DFT results

formula & space group & case & functional & remark & result \\
\hline
WGe$_{2}$ & Pnma, orthorhombic & (001) surface plane, 4.3 Å thick layer & r2SCAN meta-GGA & - & mean distance to the nearest neighbour 2.545 Å; distance between the film's outermost nuclei 3.737 Å; shortest distance between two atoms 2.507 Å \\
ZnV$_{2}$O$_{4}$ & R3m, rhombohedral & point defect Va$_\text{O}^{×}$ (site 2 of 4), 28-site supercell & HSE06 hybrid DFT & doubtful & theoretical widest gap near the Fermi level 1.526 eV \\
Mg$_{6}$RhPt & C2/m, monoclinic & point defect Va$_\text{Rh}^{×}$, 32-atom cell, μ$_{i}$ = μ$_{i}$(pure element) & WC & doubtful: it includes the strain energy of another functional's geometry & defect formation energy 1.3 eV \\
ZrTi2H4 & Fd-3m & W substituting for Ti, 1 in 16 & DFT (PBEsol) & doubtful & substitution energy 1.2 eV \\